First-principles data

* SrLaTa2O3N3 (P1): r²SCAN (remark: signs depend on the cell's orientation) piezoelectric matrix element e21 (stress-charge form) 0.72 C/m², piezoelectric matrix element e22 (stress-charge form) 1.33 C/m², piezoelectric matrix element e23 (stress-charge form) -0.62 C/m², piezoelectric matrix element e24 (stress-charge form) 1.67 C/m², piezoelectric matrix element e25 (stress-charge form) 0.31 C/m², piezoelectric matrix element e26 (stress-charge form) 1.84 C/m²
* W3MoSe2S6 (P3m1): r2SCAN+rVV10 and r2SCAN (remark: signs depend on the cell's orientation) piezoelectric matrix element e15 (stress-charge form) 0.00 C/m², piezoelectric matrix element e22 (stress-charge form) 0.04 C/m², piezoelectric matrix element e31 (stress-charge form) 0.00 C/m², piezoelectric matrix element e33 (stress-charge form) 0.00 C/m²
* Y3Ga5SiO14 (P3): r²SCAN (remark: signs depend on the cell's orientation) piezoelectric matrix element e11 (stress-charge form) 0.17 C/m², piezoelectric matrix element e14 (stress-charge form) -0.43 C/m², piezoelectric matrix element e15 (stress-charge form) -0.87 C/m², piezoelectric matrix element e22 (stress-charge form) 0.78 C/m², piezoelectric matrix element e31 (stress-charge form) -0.74 C/m², piezoelectric matrix element e33 (stress-charge form) -0.56 C/m²
* SrCaMgSbP (Cmc21): r2SCAN+rVV10 and r2SCAN (remark: signs depend on the cell's orientation) piezoelectric matrix element e15 (stress-charge form) -0.03 C/m², piezoelectric matrix element e24 (stress-charge form) 0.35 C/m², piezoelectric matrix element e31 (stress-charge form) -0.21 C/m², piezoelectric matrix element e32 (stress-charge form) 0.66 C/m², piezoelectric matrix element e33 (stress-charge form) -0.15 C/m²
* SmMg2H7 (P41212): r²SCAN (remark: signs depend on the cell's orientation) piezoelectric matrix element e14 (stress-charge form) -0.03 C/m²
* In2AlAsSe3 (Cm): r2SCAN+rVV10 and r2SCAN (remark: signs depend on the cell's orientation) piezoelectric matrix element e31 (stress-charge form) -0.18 C/m², piezoelectric matrix element e32 (stress-charge form) -0.04 C/m², piezoelectric matrix element e33 (stress-charge form) -0.17 C/m², piezoelectric matrix element e35 (stress-charge form) 0.12 C/m²
* Ag3TaTe4 (P-43m): r2SCAN+rVV10 and r2SCAN (remark: signs depend on the cell's orientation) piezoelectric matrix element e14 (stress-charge form) -0.11 C/m²
* CuGa4AlTe8 (P-42m): r2SCAN+rVV10 and r2SCAN (remark: signs depend on the cell's orientation) piezoelectric matrix element e14 (stress-charge form) -0.03 C/m², piezoelectric matrix element e36 (stress-charge form) -0.06 C/m²
* gallium(III) sulfide (Ga2S3) (Imm2): r²SCAN (remark: signs depend on the cell's orientation) piezoelectric matrix element e15 (stress-charge form) 0.28 C/m², piezoelectric matrix element e24 (stress-charge form) 0.27 C/m², piezoelectric matrix element e31 (stress-charge form) 0.09 C/m², piezoelectric matrix element e32 (stress-charge form) 0.03 C/m², piezoelectric matrix element e33 (stress-charge form) -0.06 C/m²
* chalcopyrite zinc germanium arsenide (I-42d): r²SCAN (remark: signs depend on the cell's orientation) piezoelectric matrix element e14 (stress-charge form) -0.10 C/m², piezoelectric matrix element e36 (stress-charge form) -0.17 C/m²
* Sr2Ca2BiSbO (I4mm): r2SCAN+rVV10 and r2SCAN (remark: signs depend on the cell's orientation) piezoelectric matrix element e15 (stress-charge form) 0.00 C/m², piezoelectric matrix element e31 (stress-charge form) -0.04 C/m², piezoelectric matrix element e33 (stress-charge form) 0.37 C/m²
* In2VO5 (Pna21): PBEsol+U (remark: signs depend on the cell's orientation) piezoelectric matrix element e15 (stress-charge form) 0.10 C/m², piezoelectric matrix element e24 (stress-charge form) 0.17 C/m², piezoelectric matrix element e31 (stress-charge form) -0.20 C/m², piezoelectric matrix element e32 (stress-charge form) -0.27 C/m², piezoelectric matrix element e33 (stress-charge form) -0.19 C/m²
* cadmium sulfide (CdS) (P63mc): r2SCAN+rVV10 and r2SCAN (remark: signs depend on the cell's orientation) piezoelectric matrix element e15 (stress-charge form) -0.21 C/m², piezoelectric matrix element e31 (stress-charge form) -0.23 C/m², piezoelectric matrix element e33 (stress-charge form) 0.45 C/m²
* ZnInGaSe3S (P1): r2SCAN+rVV10 and r2SCAN (remark: signs depend on the cell's orientation) piezoelectric matrix element e21 (stress-charge form) 0.01 C/m², piezoelectric matrix element e22 (stress-charge form) 0.03 C/m², piezoelectric matrix element e23 (stress-charge form) 0.02 C/m², piezoelectric matrix element e24 (stress-charge form) -0.08 C/m², piezoelectric matrix element e25 (stress-charge form) 0.17 C/m², piezoelectric matrix element e26 (stress-charge form) 0.00 C/m²
* AsS2 (P21): r2SCAN+rVV10 and r2SCAN (remark: signs depend on the cell's orientation) piezoelectric matrix element e34 (stress-charge form) 0.03 C/m², piezoelectric matrix element e36 (stress-charge form) 0.00 C/m²
* wurtzite cadmium selenide: r2SCAN+rVV10 and r2SCAN (remark: signs depend on the cell's orientation) piezoelectric matrix element e15 (stress-charge form) -0.15 C/m², piezoelectric matrix element e31 (stress-charge form) -0.19 C/m², piezoelectric matrix element e33 (stress-charge form) 0.32 C/m² [expt.: piezoelectric coefficient e15 -0.14 C/m² (hexagonal, class 6mm), piezoelectric coefficient e31 -0.16 C/m² (hexagonal, class 6mm), piezoelectric coefficient e33 0.35 C/m² (hexagonal, class 6mm)]
* Ge3(PO4)F3 (P1): r²SCAN (remark: signs depend on the cell's orientation) piezoelectric matrix element e11 (stress-charge form) -0.55 C/m², piezoelectric matrix element e12 (stress-charge form) -0.02 C/m², piezoelectric matrix element e13 (stress-charge form) 0.03 C/m², piezoelectric matrix element e14 (stress-charge form) 0.16 C/m², piezoelectric matrix element e15 (stress-charge form) 0.14 C/m², piezoelectric matrix element e16 (stress-charge form) 0.11 C/m²
* lithium titanium pyrophosphate (LiTiP2O7) (P21): r2SCAN+U and HSE06 (remark: signs depend on the cell's orientation) piezoelectric matrix element e14 (stress-charge form) 0.03 C/m², piezoelectric matrix element e16 (stress-charge form) 0.09 C/m², piezoelectric matrix element e21 (stress-charge form) 0.35 C/m², piezoelectric matrix element e22 (stress-charge form) 0.16 C/m², piezoelectric matrix element e23 (stress-charge form) 0.40 C/m², piezoelectric matrix element e25 (stress-charge form) 0.00 C/m²
* Ag3IrF7 (Cm): PBEsol+U (remark: signs depend on the cell's orientation) piezoelectric matrix element e31 (stress-charge form) -0.26 C/m², piezoelectric matrix element e32 (stress-charge form) -0.12 C/m², piezoelectric matrix element e33 (stress-charge form) -0.18 C/m², piezoelectric matrix element e35 (stress-charge form) 0.08 C/m²
* magnesium carbonate (MgCO3) (P321): r²SCAN (remark: signs depend on the cell's orientation) piezoelectric matrix element e11 (stress-charge form) 0.08 C/m², piezoelectric matrix element e14 (stress-charge form) 0.01 C/m²
* rubidium difluoroiodate (RbIO2F2) (Pca21): r²SCAN (remark: signs depend on the cell's orientation) piezoelectric matrix element e15 (stress-charge form) 0.11 C/m², piezoelectric matrix element e24 (stress-charge form) 0.06 C/m², piezoelectric matrix element e31 (stress-charge form) 0.04 C/m², piezoelectric matrix element e32 (stress-charge form) 0.09 C/m², piezoelectric matrix element e33 (stress-charge form) 0.50 C/m²
* MnTiV2O6 (P1): r2SCAN+U and HSE06 (remark: signs depend on the cell's orientation) piezoelectric matrix element e11 (stress-charge form) 0.29 C/m², piezoelectric matrix element e12 (stress-charge form) -0.48 C/m², piezoelectric matrix element e13 (stress-charge form) -0.01 C/m², piezoelectric matrix element e14 (stress-charge form) 0.27 C/m², piezoelectric matrix element e15 (stress-charge form) -0.96 C/m², piezoelectric matrix element e16 (stress-charge form) -0.31 C/m²
* CaHfSi2O7 (C2): r²SCAN (remark: signs depend on the cell's orientation) piezoelectric matrix element e14 (stress-charge form) 0.75 C/m², piezoelectric matrix element e16 (stress-charge form) 0.46 C/m², piezoelectric matrix element e21 (stress-charge form) 0.06 C/m², piezoelectric matrix element e22 (stress-charge form) -0.15 C/m², piezoelectric matrix element e23 (stress-charge form) -0.25 C/m², piezoelectric matrix element e25 (stress-charge form) 0.08 C/m²
* Pb3GeO5 (P21): r²SCAN (remark: signs depend on the cell's orientation) piezoelectric matrix element e14 (stress-charge form) -0.09 C/m², piezoelectric matrix element e16 (stress-charge form) -0.17 C/m², piezoelectric matrix element e21 (stress-charge form) -0.19 C/m², piezoelectric matrix element e22 (stress-charge form) -0.47 C/m², piezoelectric matrix element e23 (stress-charge form) 0.03 C/m², piezoelectric matrix element e25 (stress-charge form) 0.03 C/m²